| Formula | Method | Work of separation per unit area [J/m^2] | Shortest interfacial contact distance [Å] | Interfacial dipole shift [eV] |
|---|---|---|---|---|
| tetragonal ZrO2 (100) on rhombohedral KErTe2 (10-11) | r²SCAN+rVV10 | 0.493 | 2.79 | 0.674 |